Computed values

Calculations on an O atom (bonded to 2 In and 1 Ga; 2.80 Å from the defect) at an O vacancy holding two H (charge 0; as two H on metals; the missing O was bonded to 2 In and 1 Ga; nearest metals Ga at 1.9 Å, In at 2.0 Å, In at 2.1 Å, In at 3.4 Å and In at 3.8 Å) in a-InGaO (In:Ga = 2:1) with r2SCAN (remark: not checked against measurements; a learned potential made the glass; the structure isn't a minimum in HSE06; includes a lasting rearrangement of the glass; with the core hole its sign may differ) yield an O 1s binding energy shift in the initial-state approximation, relative to the O mean in the pristine film of -0.36 eV and an initial-state contribution to the O 1s binding energy shift, referenced to the same atom with no defect present of -0.10 eV. With HSE06 on r2SCAN+rVV10 geometries, we obtain for rocksalt-structured AlN with 8.33% of its cation sites taken by Ca and 8.33% by Sn (fully relaxed, single Al₄₀Ca₄Sn₄N₄₈ SQS) (remark: not checked against measurements) a VBO vs. wurtzite phase, anion-site alignment of 0.12 eV and a conduction band minimum relative to that of the wurtzite phase, anion-aligned of 1.34 eV. Calculations on HfO₂:C in the monoclinic P21/c phase, C on 3.12% of the anion sublattice, compensating V_O on 3.12% of sites (fully relaxed Hf₃₂C₂O₆₀ supercell) with PBEsol (remark: not checked against measurements) yield a smallest of the three pseudocubic lattice parameters of 5.121 Å, an intermediate axis length of the pseudocubic unit cell of 5.174 Å and a long-axis lattice parameter of the pseudocubic cell of 5.300 Å. With LAK on r2SCAN geometries, we obtain for an O atom (bonded to 1 Ga and 3 Zn; to 1 Ga and 2 Zn without the defect; 2.61 Å from the defect) at an O vacancy (charge +2; the missing O was bonded to 1 In and 3 Zn; nearest metals Zn at 2.2 Å, Zn at 2.2 Å, Zn at 2.3 Å, In at 2.4 Å and Zn at 3.0 Å) in In-Ga-Zn oxide (amorphous, 1:3:6 metal atomic ratio) (remark: such values missed their lab check; a learned potential made the glass; includes a lasting rearrangement of the glass; the sign means little, as η is near 1) a ¹⁷O quadrupole coupling constant (C_Q) of -3.75 MHz. With transition-state theory with Eckart tunneling on ωB97M-V//ωB97X-D3(BJ), we obtain for the homogeneous gas-phase protolytic reaction between Rh(OH)₂Cl and H₂O producing Rh(OH)₃ and HCl (remark: this method missed its lab check on rates) a log10 k at 100 °C (high-pressure limit, k in cm³ molecule⁻¹ s⁻¹) of -21.0, a log10 k at 200 °C (high-pressure limit, k in cm³ molecule⁻¹ s⁻¹) of -19.3, a log10 k at 300 °C (high-pressure limit, k in cm³ molecule⁻¹ s⁻¹) of -18.2 and a log10 k at 400 °C (high-pressure limit, k in cm³ molecule⁻¹ s⁻¹) of -17.4. With r2SCAN on HSE06 geometries, we obtain for Os on Ga's site in wurtzite GaN (P63mc) (charge 0, spin 1/2, about Cs symmetry, nucleus: Ga with 4 N at 1.94 to 1.97 Å, 3.32 Å from the atom with the most spin, mean of 2 alike) a ⁶⁹Ga quadrupolar coupling constant CQ of 5.71 MHz and an integrated spin magnetization in the atom's Voronoi volume of 0.007 electrons. With DD-r2SCAN + one-dimensional multiphonon theory with HSE06 coupling, we obtain for a Si-on-Hf antisite defect (Si_Hf) in hafnon (HfSiO₄) (spin state with total moment 1 μB for defect charge +1 and 0 μB for defect charge 0) (remark: the same atoms are lower as another defect; the carrier moves to other atoms on the way, and a lower barrier may exist; such values missed their lab check badly, and real capture can be far faster) a direct non-radiative multiphonon capture cross-section for holes at 300 K, defect initially in charge state 0 of 1.4e-15 cm². With rev-vdW-DF2//r2SCAN+rVV10, we obtain for ZrCp(NMe2)3 adsorbed on Si(100)-(2×1), with one F on each dimer atom (coverage 0.85 per nm², reacted: split into ZrC9H17N2F (with F from the surface, on F) and C2H6N (on Si), 1 Zr-N bond opened) (remark: not checked against measurements; other products may be lower) an E_ads for reactive adsorption from the gas phase (negative if exothermic) of -1.67 eV. With r2SCAN ΔSCF on r2SCAN+rVV10 geometries, we obtain for a surface Hf atom (bonded to 6 O; 0.9 Å below the adsorbate-free surface's top heavy atom) beside reacted HCOOH (split into CHO2 (on Hf) and H (on O)) on HfO₂(001) (monoclinic, clean surface) (adsorbate coverage of 0.95 per nm²) (remark: its lab check passed, but had no case like this; the surface is metastable, as it has a lower form; its calibration, in a metal, may not carry over; other products may be lower; less sure for a transition metal in a compound) a Hf 4f7/2 binding energy (referenced to the vacuum level of the adsorbate-free surface, calibrated to one measured line) of 22.14 eV. With r2SCAN + T-matrix and Boltzmann transport, we obtain for a Gd atom occupying a Ga lattice site (Gd_Ga) in Ga1 In1 O4 Zn1 (R3m) (1 × 10²⁰ neutral defects per cm³, ordered configuration, averaged over crystal directions) (remark: this method missed its lab check; the real, disordered material conducts heat much less well) a lattice thermal conductivity (T = 300 K, boundary mean free path Λb = 20 nm) of 4.92 W/m-K, a lattice thermal conductivity (T = 300 K, boundary mean free path Λb = 100 nm) of 8.11 W/m-K and a lattice thermal conductivity (T = 300 K, boundary mean free path Λb = 1000 nm) of 13.2 W/m-K. With binary-encounter-Bethe (BEB) theory on G0W0 levels//ωB97X-D3(BJ), we obtain for gaseous NbH (name: niobium monohydride) (remark: not checked against measurements) an electron-impact total ionization cross section (TICS) at 50 eV of 8.10 Å², an electron-impact total ionization cross section (TICS) at 70 eV of 7.89 Å², an electron-impact total ionization cross section (TICS) at 100 eV of 7.26 Å², an electron-impact total ionization cross section (TICS) at 200 eV of 5.40 Å², an electron-impact total ionization cross section (TICS) at 500 eV of 3.04 Å² and an electron-impact total ionization cross section (TICS) at 1000 eV of 1.81 Å². With HSE06 on r2SCAN geometries, we obtain for an O atom (bonded to 1 In and 2 Ga; 2.43 Å from the defect) at an O vacancy holding two H (charge +2; as one H on metal and a hydroxyl; the missing O was bonded to 2 Ga and 1 Zn; nearest metals Ga at 1.9 Å, Ga at 2.2 Å, Zn at 2.6 Å, Ga at 3.0 Å and Ga at 3.6 Å) in amorphous In-Ga-Zn oxide (In:Ga:Zn = 1:4:1) (remark: such values missed their lab check; a learned potential made the glass) a ¹⁷O quadrupole coupling constant (C_Q) of 5.05 MHz.